Calculated properties

We ran r2SCAN meta-GGA on wolframite InTaO₄ in No. 13 and found that its shortest distance from Ta to its first shell of neighbours is 1.896 Å and its longest distance from Ta to its first shell of neighbours is 2.130 Å.